Simulation summary

Hf$_{3}$VS$_{2}$Se$_{6}$ [Cm], two-dimensional (2D) nanosheet, 1L nanosheet | r²SCAN+D3(BJ) | E$_{f}$: -1.33 eV per atom
2H-silicon carbide, hydrogen-for-silicon substitution, 1 of 24 replaced | r2SCAN | total spin moment per cell: 0.999 μ_B | largest local magnetic moment (spin contribution): 0.375 μ_B
Sr3Ca3Sn10 [C2] | LAK (remark: doubtful: it includes the strain energy of another functional's geometry) | alloy formation enthalpy from the Cmcm parent compounds Sr$_{3}$Sn$_{5}$ and Ca$_{3}$Sn$_{5}$: 16.73 meV/atom
Hf2ZrTi2S10 [C2/m], sheet, 1 layer | r²SCAN+D3(BJ) | E$_{f}$: -1.66 eV per atom
Mg$_{2}$PtSn [P4/mmm], (110)-oriented surface, film thickness 4.4 Å | HSE06 | theoretical electronic band gap: 0.00 eV
InB$_{3}$N$_{4}$ [P3m1], (11$\bar{2}$0)-oriented surface, film thickness 6.9 Å | r2SCAN | theoretical minimum direct band gap: 0.402 eV
MnPdGa$_{2}$ [P4/mmm], (110)-oriented surface, film thickness 5.9 Å | PBEsol | DOS within ~0.2 eV of E$_{F}$: 0.662 states/eV per atom | electron spin polarization in an energy window around E$_{F}$: -23.70 % | largest local magnetic moment (spin contribution): 3.315 μ_B
AlB$_{5}$N$_{6}$ [P3m1], silicon-for-boron substitution (site 3 of 5), 5% Si doping | evGW@r²SCAN (remark: doubtful) | theoretical largest gap near E$_{F}$: 1.600 eV
CrB-type yttrium monosilicide, (001)-oriented surface, film thickness 11.4 Å | PBEsol | surface formation energy: 1.37 J/m^2
NiSn$_{2}$ [Fm$\bar{3}$m] | HSE06 | DOS within ~0.4 eV of E$_{F}$: 0.377 states/eV per atom
Ba$_{2}$Sr$_{4}$Bi$_{3}$O$_{2}$ [I4/mmm], (101)-oriented surface, film thickness 14.9 Å | SCAN+rVV10 (remark: doubtful: it includes the strain energy of another functional's geometry) | surface formation energy: 0.65 J/m^2
NbNi$_{2}$Al [P6$_{3}$/mmc], cadmium-for-aluminum substitution, 1 of 8 replaced | OFR2 (remark: doubtful: the average over energy may be far from the value at the Fermi level itself, and can even change the other way) | DOS within ~0.4 eV of E$_{F}$: 0.585 states/eV per atom
WCl$_{4}$ (tungsten tetrachloride) [C2/m], tellurium-for-chlorine substitution (site 1 of 3), 1 of 24 replaced | r2SCAN (remark: doubtful: it includes the strain energy of another functional's geometry) | substitution energy: 1.13 eV
Ti$_{3}$Cu$_{2}$Ga [P4/mmm], (110)-oriented surface, film thickness 5.9 Å | LDA | DOS within ~0.2 eV of E$_{F}$: 1.297 states/eV per atom
Co$_{2}$HfGe$_{2}$ [Fmmm] | PBEsol (remark: doubtful: it relaxed to a cell whose proportions differ from the given one's by over 8%) | cell volume per atom: 14.0 Å³/atom
MnFeCo$_{6}$Ga$_{4}$ [I4/mmm] | PBEsol | cell volume per atom: 11.4 Å³/atom
Ba$_{6}$IrPt$_{2}$ [R$\bar{3}$] | HISS | DOS within ~0.4 eV of E$_{F}$: 0.548 states/eV per atom
V$_{3}$Co [Pm$\bar{3}$n], rhodium-for-cobalt substitution, 1 of 8 replaced | r2SCAN | DOS within ~0.4 eV of E$_{F}$: 0.934 states/eV per atom
Na$_{2}$AgPbCl$_{6}$ [R3], calcium-for-sodium substitution (site 1 of 2), 1 of 8 replaced | LDA | DOS within ~0.4 eV of E$_{F}$: 0.315 states/eV per atom
In7Al28As12S2Sb21 [P1], far pair | r2SCAN (remark: doubtful) | pair interaction energy (negative = attractive): 0.097 eV
In3NAsSb [Cm] | PBEsol | DOS within ~0.4 eV of E$_{F}$: 0.152 states/eV per atom
FeNiRh$_{4}$S$_{8}$ [F$\bar{4}$3m] | r2SCAN | cell volume per atom: 16.0 Å³/atom
Ba$_{5}$Al$_{6}$ [P$\bar{6}$m2], rubidium-for-barium substitution (5-fold site), 1 of 15 replaced | HSE06 | substitution energy: 1.12 eV
Be$_{2}$CdSe$_{3}$ [Fdd2], (010)-oriented surface, film thickness 5.8 Å | HSEsol | ionization potential (IP): 6.23 eV